Simulation summary

Crystal	Case	Theory	Remark	Result
amorphous gallium-zinc oxide (1:1 Ga:Zn)	O atom (of those within 4 Å) whose 1s level changes most at interstitial H (charge -1)	LAK ΔSCF on r²SCAN geometries	not checked against measurements; a learned potential made the glass; without the cell's charged background, about 0.2 eV higher per unit of positive charge; some sites include a lasting rearrangement of the glass; most sites probably have a lower form	mean O 1s core-level binding-energy shift over 8 sites (relative to the O mean in the defect-free film) -0.27 eV; O 1s BE shift vs. the defect-free film's O mean (lowest of 8 sites) -0.90 eV; O 1s binding energy minus its mean over O atoms in the defect-free film, highest of 8 sites 0.25 eV
m-phase HfO2(001) on an amorphous SiO2 layer	O atom (bonded to 3 Si at 1.77 to 1.81 Å; 4.0 Å from the defect's centre; 4.0 Å into the amorphous SiO2 from the interface) at an O vacancy (charge +2; 3.5 Å into the amorphous SiO2 from the interface) in a stack	PBEsol ΔSCF on HSE06 geometries	atoms' shifts narrowly missed their lab check; one small model of the interface; includes a wider rearrangement of the stack; atoms move off their sites; not converged with the cell's size	O 1s BE shift vs. the same atom without the defect 2.32 eV; O 1s core-level shift in the initial-state approximation, with respect to the same atom in the absence of the defect 2.60 eV
sinoite (Si2N2O)	boron-phosphorus pair (B(Si)–P(Si)), charge 0, atom: O with 1 P at 1.48 Å, 1.5 Å from the defect	r²SCAN ΔSCF	such values missed their lab check	O 1s binding energy shift with respect to the pristine bulk -1.54 eV; initial-state contribution to the O 1s core-level shift relative to the perfect crystal -1.27 eV; final-state term of the O 1s CLS (referenced to the defect-free bulk) -0.27 eV
amorphous In-Ga-Zn oxide (In:Ga:Zn = 1:3:2)	O atom (of a hydroxyl; neighbours Zn at 1.96 Å (which has 4 O), In at 2.11 Å (6 O); H at 0.985 Å; 0.98 Å from the defect) at an O vacancy holding two H (charge +2; as one H on metal and a hydroxyl; the missing O was bonded to 2 Ga and 1 Zn; nearest metals Ga at 1.7 Å, Zn at 1.9 Å, Ga at 2.5 Å, Ga at 3.1 Å and In at 3.5 Å)	LAK ΔSCF on r²SCAN geometries	a learned potential made the glass; without the cell's charged background, about 0.2 eV higher per unit of positive charge	XPS chemical shift ΔEb of the O 1s level relative to its mean in the defect-free film 1.17 eV